First-principles data

| crystal | space group | case | experimental value | functional | remark | result |
|---|---|---|---|---|---|---|
| FePb2Sb | P4/nmm | - | - | r2SCAN+rVV10 | - | energy of formation 0.06 eV per atom |
| ZnNi2O4 | I41/amd | - | - | r2SCAN+U | - | bulk modulus 182 GPa |
| Ti4Si | Pbcm | - | - | r²SCAN | the magnetic order is undecided | net moment 0.00 μB per atom |
| BiCoO3(010) surface | Pnma | non-spin-polarized | - | r²SCAN | may be polar | surface energy 1.09 J/m² |
| CaCuAs | P4/nmm | - | - | HSE06 under pressure (with r2SCAN's cells and pressures) | - | least direct HSE06 gap's slope with the logarithm of the volume 1.89 eV |
| HfWO4 | P21 | - | - | r2SCAN+U | - | calculated least direct gap 1.04 eV |
| Cu2MgGeSe4 | Pmn21 | light: sun, lifetime: 1, gap: HSE06, bands: semilocal | - | a photovoltaic cell's simulation (drift-diffusion, with HSE06's gap and AMSET on r2SCAN's bands) | - | cell efficiency in sunlight 17.6 %; open-circuit voltage in sunlight 0.74 V; short-circuit current per watt in sunlight 304 mA/W; fill factor in sunlight 78 % |
| Cu3Pt2GaIr6S16 | I-42m | (100) surface | - | r²SCAN | - | surface energy 0.91 J/m² |
| Ba2V2Se5 | Cmcm | - | - | r²SCAN | the magnetic order is undecided | net moment 0.44 μB per atom |
| Sr2MnO4 | I4/mmm | double counting: following, bands: pbesol, kelvin: 600 | - | PBEsol+DMFT at 600 K, paramagnetic | - | gap of the paramagnet by DMFT 1.3 eV; paramagnet's largest lasting local moment along one axis by DMFT 2.95 μB; largest instantaneous local moment along one axis by DMFT 3.15 μB |
| PtAu2CrO6 | Pc | - | - | r2SCAN+U | - | energy of formation -0.90 eV per atom |
| In2SbSe5 | P2/c | - | - | r2SCAN+rVV10 | - | density 5.72 g/cm³; energy above competing phases 29 meV/atom; cohesive energy 3.19 eV/atom; states at Fermi level 0.03 per eV per atom |
| corundum-type In2O3 | - | - | bulk modulus 215.1 GPa (hexagonal) | the RPA on the bulk modulus (on r2SCAN's orbitals) | - | bulk modulus by the RPA 177 GPa |
| KCN | R3m | - | - | the RPA on two polymorphs | - | correction by the RPA to the energy above the start 0.0 meV per atom; energy above the start by the RPA 0.0 meV per atom |
| Fe2CuAl2 | I4/mmm | - | - | r²SCAN | - | shear modulus 77 GPa; Young's modulus 196 GPa |
| PdCu2Sb2 | P63/mmc | - | - | PBEsol | - | energy of formation -0.18 eV per atom |